When CoFr2F6 (space group Fm-3m, no. 225) is calculated with r²SCAN, the a-axis lattice constant is 9.085 Å.